The etch step F(g) → F (on its neighbour Ge), with none of the surface's bonds parted (the first reaction of F• near the Ge-Ge back bond of (*Ge)2GeBr2; once the site has reacted with 1 Br2) on Ge(100) 2×1 with both atoms of every dimer bearing one Br (surface area of 1.28 nm² per cell) was studied in r2SCAN+rVV10 (remark: includes the strain of a crowded layer; one ligand starts as a bridge to another atom; the etchant has already bound at the start; the saddle may be that of another motion), where its Ge-F distance at the transition state (a bond that the reaction forms) equals 2.15 Å and its lower bound on the transition state's imaginary frequency equals 184 cm-1.